[OFR2] B4 Ru1 W1 in P-6m2 (remark: doubtful: it includes the strain energy of another functional's geometry): formation energy = -0.32 eV atom⁻¹
[DFT-r2SCAN] Al1 In1 N3 Sc1 in C2/c, neutral Al(In) center, 36-atom simulation cell, with respect to the elemental phases: energy of formation = -2.74 eV
[PET-MAD-S 1.6 (machine-learned potential)] D019 WIr3 in P63/mmc, As substituting for W, 1 in 6: substitution energy = 2.13 eV
[BLYP] K2SiH6 in Fm-3m, neutral F interstitial, 36-atom cell: total spin magnetic moment of the cell = 0.926 μ_B, maximum spin magnetic moment on a single atom = 0.197 μ_B
[vdW-DF-cx] Cl4 Cr1 Rb2 in I4/mmm, (100)-oriented surface, 9.9 Å thick film: density of states within about 0.2 eV of the Fermi energy = 0.162 states/eV per atom, spin polarization P close to the Fermi level = 100 %, maximum spin magnetic moment on a single atom = 3.802 μ_B
[PET-OMAD-S (machine-learned potential)] Au2 Ge2 La1 in P4/nmm, neutral Vac(Au) center (4-fold site), 30-atom simulation cell, with respect to the elemental phases: energy of formation = 0.92 eV
[v2-sregTM] Ag2 Ge1 In2 O6 in C2/m, neutral Vac(In) center, 33-site supercell (remark: doubtful: the moment doesn't fit the electron count, so bands are partly filled on this k-mesh): theoretical largest energy gap near the Fermi level = 1.109 eV, theoretical HOMO-LUMO gap = 0.000 eV
[DFT-r2SCAN] F3 In1 Mn1 in Ama2, (010)-oriented surface, 13.5 Å thick film (remark: not the ground state): maximum spin magnetic moment on a single atom = 4.287 μ_B
[DFT (LDA)] Al3 Ir1 in Cmcm, (010)-oriented surface, 9.5 Å thick film (remark: doubtful: it includes the strain energy of another functional's geometry): surface energy γ = 1.77 J m-2
[DFT-r2SCAN] Al4 Co3 Cu1 in P4/mmm: V/N = 11.7 Å³/atom
[MS-PBEl] Co2FeAl in Fm-3m, Sn substituting for Co, 1 in 16: density of states within about 0.4 eV of the Fermi energy = 0.300 states/eV per atom, spin polarization P close to the Fermi level = 25.01 %, total spin magnetic moment of the cell = 41.09 μ_B, maximum spin magnetic moment on a single atom = 2.888 μ_B
[HLE17] Cu5 Ni1 in Amm2, neutral Cu(Ni) center, 36-site supercell: density of states within about 0.4 eV of the Fermi energy = 0.316 states/eV per atom